Relaxed structures from a DFT study of CH3NCH2CH(CH3)O adsorbed on Al/Cu-terminated θ-CuAl2(101)

They can include metastable forms and reference structures, such as a clean host or a free molecule. Learned potentials proposed many of the starting structures, and made any amorphous part.

A slab (Al48C4Cu24H9NO), relaxed in rev-vdW-DF2 with the first 30 atoms held:
87
Lattice="12.0884 0 0 -3.0221 11.6434 0 0 0 25" pbc="T T F"
Al 3.979 2.763 6
Al 10.023 2.763 6
Al 0.957 6.644 6
Al 7.001 6.644 6
Al -2.065 10.525 6
Al 3.979 10.525 6
Cu 0 1.254 6.348
Cu 6.044 1.254 6.348
Cu 3.022 5.135 6.348
Cu 9.066 5.135 6.348
Cu 0 9.016 6.348
Cu 6.044 9.016 6.348
Al 0.957 3.626 6.696
Al 7.001 3.626 6.696
Al 3.979 7.507 6.696
Al 10.023 7.507 6.696
Al 0.957 11.388 6.696
Al 7.001 11.388 6.696
Al 2.065 1.235 7.896
Al 8.11 1.235 7.896
Al -0.957 5.116 7.896
Al 5.088 5.116 7.896
Al 2.065 8.997 7.896
Al 8.11 8.997 7.896
Cu 3.022 3.607 8.244
Cu 9.066 3.607 8.244
Cu 0 7.488 8.244
Cu 6.044 7.488 8.244
Cu 3.022 11.369 8.244
Cu 9.066 11.369 8.244
Al 5.039 2.071 8.595
Al 11.142 2.095 8.6
Al 2.068 5.995 8.597
Al 8.079 5.96 8.588
Al -0.956 9.837 8.613
Al 5.051 9.84 8.594
Al 0.983 3.613 9.73
Al 6.995 3.574 9.716
Al 10.024 7.442 9.733
Al 3.986 7.47 9.797
Al 0.948 11.349 9.82
Al 7.01 11.313 9.753
Cu 9.075 2.048 10.114
Cu -0.012 5.926 10.124
Cu 9.05 9.793 10.147
Cu 3.02 2.048 10.247
Cu 6.006 5.911 10.158
Cu 2.989 9.839 10.184
Al 0.89 0.527 10.449
Al 7.05 0.517 10.466
Al 10.016 4.416 10.485
Al 0.994 8.242 10.487
Al 6.984 8.242 10.511
Al 3.969 4.331 10.572
Al -0.964 9.643 11.64
Al 5.148 1.899 11.731
Al 11.056 2.065 11.681
Al 1.989 5.879 11.707
Al 8.052 5.868 11.664
Al 5.034 9.769 11.662
Cu 2.763 0.309 12.049
Cu 9.106 0.442 12.023
Cu 6.062 4.275 12.038
Cu -0.034 4.365 12.027
Cu 9.058 8.177 12.026
Cu 3.018 8.227 12.089
Al 1.607 2.638 12.307
Al 7.855 2.644 12.267
Al 4.654 6.38 12.348
Al -1.318 6.479 12.33
Al 7.674 10.248 12.333
Al 1.771 10.436 12.399
O 5.019 0.581 13.165
N 2.276 1.531 13.714
H 3.935 2.842 13.932
H 0.438 0.532 14.053
C 3.482 1.962 14.436
C 4.561 0.88 14.524
C 1.317 0.876 14.62
H 1.09 11.59 14.916
H 6.167 2.244 15.034
H -1.258 11.635 15.105
H 6.527 0.527 15.352
C 5.74 1.293 15.386
H 0.97 1.573 15.406
H 3.215 2.297 15.457
H 5.419 1.419 16.431

A slab (Al48C4Cu24H9NO), relaxed in rev-vdW-DF2 with the first 30 atoms held:
87
Lattice="12.0884 0 0 -3.0221 11.6434 0 0 0 25" pbc="T T F"
Al 3.979 2.763 6
Al 10.023 2.763 6
Al 0.957 6.644 6
Al 7.001 6.644 6
Al -2.065 10.525 6
Al 3.979 10.525 6
Cu 0 1.254 6.348
Cu 6.044 1.254 6.348
Cu 3.022 5.135 6.348
Cu 9.066 5.135 6.348
Cu 0 9.016 6.348
Cu 6.044 9.016 6.348
Al 0.957 3.626 6.696
Al 7.001 3.626 6.696
Al 3.979 7.507 6.696
Al 10.023 7.507 6.696
Al 0.957 11.388 6.696
Al 7.001 11.388 6.696
Al 2.065 1.235 7.896
Al 8.11 1.235 7.896
Al -0.957 5.116 7.896
Al 5.088 5.116 7.896
Al 2.065 8.997 7.896
Al 8.11 8.997 7.896
Cu 3.022 3.607 8.244
Cu 9.066 3.607 8.244
Cu 0 7.488 8.244
Cu 6.044 7.488 8.244
Cu 3.022 11.369 8.244
Cu 9.066 11.369 8.244
Al 5.091 2.102 8.599
Al 11.098 2.064 8.594
Al 8.053 5.946 8.578
Al 2.079 5.971 8.639
Al -0.961 9.863 8.582
Al 5.068 9.86 8.577
Al 0.956 3.553 9.743
Al 10.02 7.436 9.736
Al 7.007 11.333 9.736
Al 7.006 3.581 9.84
Al 4.006 7.514 9.759
Al 0.984 11.341 9.76
Cu 3.002 2.042 10.136
Cu -0.024 5.913 10.139
Cu 9.075 9.808 10.114
Cu 9.031 2.015 10.162
Cu 5.991 5.949 10.206
Cu 3.053 9.813 10.213
Al 0.817 8.337 10.439
Al 0.934 0.519 10.491
Al 7.034 0.452 10.518
Al 10.048 4.322 10.5
Al 4.019 4.35 10.491
Al 7.026 8.293 10.461
Al 8.125 5.89 11.503
Al 5.062 1.982 11.619
Al 11.047 1.955 11.681
Al 1.969 5.807 11.665
Al -1.053 9.83 11.706
Al 5.099 9.629 11.848
Cu 3.013 0.467 12.03
Cu -0.018 4.277 12.031
Cu 2.693 8.155 11.963
Cu 9.106 8.194 12.018
Cu 9.07 0.346 12.059
Cu 6.138 4.325 12.167
Al 1.635 2.522 12.328
Al -1.357 6.384 12.332
Al 4.561 6.517 12.261
Al 1.622 10.351 12.342
Al 7.824 10.353 12.275
Al 7.703 2.432 12.386
O 5.085 8.148 13.088
N 5.279 5.537 13.718
H 3.771 4.083 14.004
H 7.143 6.526 13.98
C 5.579 7.925 14.447
C 6.148 6.486 14.458
C 4.457 4.699 14.605
H 6.415 8.632 14.607
H 5.094 4.016 15.195
H 3.593 7.548 15.243
H 3.847 5.297 15.305
H 4.12 9.242 15.347
C 4.459 8.199 15.434
H 6.302 6.144 15.495
H 4.807 8.032 16.465

A slab (Al48C4Cu24H9NO), relaxed in rev-vdW-DF2 with the first 30 atoms held:
87
Lattice="12.0884 0 0 -3.0221 11.6434 0 0 0 25" pbc="T T F"
Al 3.979 2.763 6
Al 10.023 2.763 6
Al 0.957 6.644 6
Al 7.001 6.644 6
Al -2.065 10.525 6
Al 3.979 10.525 6
Cu 0 1.254 6.348
Cu 6.044 1.254 6.348
Cu 3.022 5.135 6.348
Cu 9.066 5.135 6.348
Cu 0 9.016 6.348
Cu 6.044 9.016 6.348
Al 0.957 3.626 6.696
Al 7.001 3.626 6.696
Al 3.979 7.507 6.696
Al 10.023 7.507 6.696
Al 0.957 11.388 6.696
Al 7.001 11.388 6.696
Al 2.065 1.235 7.896
Al 8.11 1.235 7.896
Al -0.957 5.116 7.896
Al 5.088 5.116 7.896
Al 2.065 8.997 7.896
Al 8.11 8.997 7.896
Cu 3.022 3.607 8.244
Cu 9.066 3.607 8.244
Cu 0 7.488 8.244
Cu 6.044 7.488 8.244
Cu 3.022 11.369 8.244
Cu 9.066 11.369 8.244
Al 5.081 2.079 8.602
Al 11.086 2.08 8.578
Al 2.036 5.959 8.587
Al 8.104 5.987 8.591
Al -1 9.818 8.613
Al 5.08 9.855 8.593
Al 0.959 3.56 9.742
Al 6.995 3.626 9.701
Al 3.993 7.457 9.7
Al 0.941 11.317 9.728
Al 10.027 7.452 9.777
Al 6.99 11.345 9.811
Cu 3.018 2.039 10.143
Cu -0.03 5.92 10.135
Cu 6.027 5.944 10.142
Cu 9.035 2.075 10.194
Cu 3.036 9.825 10.19
Cu 9.009 9.805 10.174
Al 7.05 0.525 10.432
Al 1.045 0.445 10.522
Al 3.977 4.401 10.484
Al 10.004 4.389 10.527
Al 0.919 8.301 10.524
Al 6.922 8.284 10.539
Al 11.184 2.005 11.502
Al 5.05 2.035 11.638
Al 1.987 5.829 11.656
Al 8.031 5.863 11.702
Al -0.964 9.775 11.707
Cu 2.98 8.083 11.906
Cu 0.02 4.301 12.031
Cu 6.009 4.342 12.016
Cu 9.074 8.175 12.045
Al 4.903 9.831 11.961
Cu 3.117 0.418 12.065
Cu 9.154 0.46 12.107
Al 1.72 2.54 12.343
Al 7.736 2.698 12.275
Al -1.357 6.397 12.346
Al 4.696 6.435 12.346
Al 2.16 10.783 12.332
Al 7.659 10.22 12.378
O 3.726 10.524 13.361
N 8.278 1.579 13.726
H 10.143 2.562 14.027
H 6.203 1.298 14.116
C 7.184 0.988 14.528
C 9.369 2.038 14.609
C 4.146 11.106 14.633
H 5.171 10.735 14.813
H 9.856 1.188 15.12
H 8.988 2.739 15.375
H 7.226 1.405 15.551
H 2.189 11.018 15.566
H 3.156 9.526 15.725
C 3.206 10.623 15.725
H 3.555 10.959 16.712

A slab (Al48C4Cu24H9NO), relaxed in rev-vdW-DF2 with the first 30 atoms held:
87
Lattice="12.0884 0 0 -3.0221 11.6434 0 0 0 25" pbc="T T F"
Al 3.979 2.763 6
Al 10.023 2.763 6
Al 0.957 6.644 6
Al 7.001 6.644 6
Al -2.065 10.525 6
Al 3.979 10.525 6
Cu 0 1.254 6.348
Cu 6.044 1.254 6.348
Cu 3.022 5.135 6.348
Cu 9.066 5.135 6.348
Cu 0 9.016 6.348
Cu 6.044 9.016 6.348
Al 0.957 3.626 6.696
Al 7.001 3.626 6.696
Al 3.979 7.507 6.696
Al 10.023 7.507 6.696
Al 0.957 11.388 6.696
Al 7.001 11.388 6.696
Al 2.065 1.235 7.896
Al 8.11 1.235 7.896
Al -0.957 5.116 7.896
Al 5.088 5.116 7.896
Al 2.065 8.997 7.896
Al 8.11 8.997 7.896
Cu 3.022 3.607 8.244
Cu 9.066 3.607 8.244
Cu 0 7.488 8.244
Cu 6.044 7.488 8.244
Cu 3.022 11.369 8.244
Cu 9.066 11.369 8.244
Al 5.059 2.076 8.588
Al 11.106 2.083 8.577
Al 2.007 5.952 8.599
Al 8.115 5.97 8.629
Al -0.98 9.848 8.576
Al 5.077 9.86 8.576
Al 0.977 3.544 9.72
Al 6.997 3.563 9.742
Al 3.974 7.437 9.74
Al 0.967 11.333 9.722
Al 7.015 11.333 9.749
Al 10.032 7.488 9.789
Cu 3 2.018 10.149
Cu 9.042 2.043 10.134
Cu 6.008 5.915 10.135
Cu 3.038 9.807 10.114
Cu -0.058 5.965 10.246
Cu 9.085 9.81 10.195
Al 0.996 0.44 10.525
Al 6.975 0.526 10.492
Al 3.972 4.351 10.506
Al 10.034 4.361 10.526
Al 0.998 8.291 10.461
Al 6.898 8.312 10.467
Al 11.101 1.944 11.607
Al 8.028 5.832 11.643
Al 2.04 5.885 11.621
Al 5.015 1.982 11.677
Al -0.931 9.693 11.726
Al 5.007 9.822 11.686
Cu 3.052 0.373 12.037
Cu 9.039 0.47 12.028
Cu 0.101 4.22 11.951
Cu 6.024 4.294 12.026
Cu 3.058 8.197 12.024
Cu 8.783 8.167 11.992
Al 7.699 2.557 12.324
Al 4.682 6.392 12.335
Al 1.786 10.364 12.266
Al 7.663 10.367 12.326
Al 1.682 2.436 12.369
Al -1.335 6.518 12.38
O -1.167 8.328 13.042
H 10.278 3.927 13.935
N -1.343 5.97 14.129
C -0.819 8.334 14.474
H 0.285 8.261 14.505
C 10.282 4.721 14.697
H -0.808 10.493 14.719
H -2.388 9.711 15.03
H 9.251 4.809 15.101
C -1.434 7.07 15.071
C -1.298 9.604 15.143
H 9.591 7.271 15.344
H 10.935 4.383 15.525
H -0.903 6.837 16.016
H -1.064 9.566 16.218

A slab (Al48C4Cu24H9NO), relaxed in rev-vdW-DF2 with the first 30 atoms held:
87
Lattice="12.0884 0 0 -3.0221 11.6434 0 0 0 25" pbc="T T F"
Al 3.979 2.763 6
Al 10.023 2.763 6
Al 0.957 6.644 6
Al 7.001 6.644 6
Al -2.065 10.525 6
Al 3.979 10.525 6
Cu 0 1.254 6.348
Cu 6.044 1.254 6.348
Cu 3.022 5.135 6.348
Cu 9.066 5.135 6.348
Cu 0 9.016 6.348
Cu 6.044 9.016 6.348
Al 0.957 3.626 6.696
Al 7.001 3.626 6.696
Al 3.979 7.507 6.696
Al 10.023 7.507 6.696
Al 0.957 11.388 6.696
Al 7.001 11.388 6.696
Al 2.065 1.235 7.896
Al 8.11 1.235 7.896
Al -0.957 5.116 7.896
Al 5.088 5.116 7.896
Al 2.065 8.997 7.896
Al 8.11 8.997 7.896
Cu 3.022 3.607 8.244
Cu 9.066 3.607 8.244
Cu 0 7.488 8.244
Cu 6.044 7.488 8.244
Cu 3.022 11.369 8.244
Cu 9.066 11.369 8.244
Al 5.076 2.081 8.627
Al 11.103 2.085 8.591
Al 2.054 5.98 8.59
Al 8.078 5.973 8.582
Al -0.985 9.848 8.582
Al 5.074 9.866 8.598
Al 7.037 3.603 9.709
Al 3.987 7.484 9.742
Al 10.02 7.46 9.726
Al 0.947 11.333 9.73
Al 0.948 3.567 9.764
Al 6.994 11.368 9.758
Cu -0.004 5.939 10.134
Cu 2.993 9.803 10.13
Cu 9.033 9.791 10.149
Cu 2.997 2.05 10.169
Cu 9.05 2.093 10.187
Cu 6.078 5.95 10.257
Al 0.944 0.479 10.513
Al 7.023 0.488 10.475
Al 10.029 4.447 10.456
Al 3.746 4.521 10.46
Al 0.966 8.282 10.509
Al 6.986 8.279 10.503
Al 5.041 1.783 11.724
Al 11.08 2.003 11.67
Al -1.011 9.73 11.658
Al 5.019 9.791 11.675
Cu 5.715 4.098 11.756
Al 1.963 5.993 11.818
Cu 2.973 0.399 12.041
Cu 9.058 8.166 12.035
Cu 9.037 0.492 12.071
Cu -0.027 4.347 12.053
Cu 3.039 8.241 12.055
Al 1.633 2.536 12.337
Al 7.755 2.716 12.305
Al -1.276 6.535 12.309
Al 1.704 10.359 12.333
Al 7.736 10.372 12.289
Al 7.681 6.104 12.351
Al 4.869 6.684 12.363
O 7.973 4.414 13.245
N 6.266 6.478 13.792
H 5.415 4.553 14.12
H 6.47 8.572 14.064
C 7.49 4.461 14.628
C 6.16 5.227 14.592
C 6.405 7.661 14.675
H 7.275 3.418 14.934
H 8.866 6.051 15.193
H 7.316 7.607 15.291
H 5.528 7.754 15.337
H 9.475 4.407 15.466
C 8.577 5.04 15.516
H 5.801 5.448 15.611
H 8.235 5.087 16.56
